DFT results

Calculations on Au incorporated on the Ge sublattice in rutile GeO$_{2}$ [#136] (total spin moment of 1 μB in the 0 charge state and 2 μB in the -1 charge state) with HISS (remark: from an extrapolated curve; such barriers missed their lab check, and real ones can be far lower) yield a classical barrier for hole capture at charge state -1 (configuration-coordinate diagram) of 0.75 eV. Calculations on a shorted capacitor of polar (Pca21) Hf0.5Zr0.5O2 (111) between Pt(111) electrodes (6 cation planes thick, ordered alloy, fcc Pt strained to fit the film, abrupt single-domain model, polarization counted from cubic fluorite, with Ta in place of all the outermost cations and 1/2 O added for each outermost cation at its top interface, polarized away from the top interface, at the interface that the polarization points away from) with r2SCAN+rVV10 (remark: not checked against measurements; an electrode reconstructed; the film reconstructed here) yield a distance along the interface normal from the film's last cations to the 1st electrode layer of 3.75 Å, a buckling of the interfacial electrode plane of 0.16 Å, a net Bader charge on the half of the electrode adjacent to the interface of 1.35 e/nm², an average net Bader charge of the outermost O in the film of -1.11 e and a maximum height of the film's O atoms above its outermost cation plane of 1.86 Å.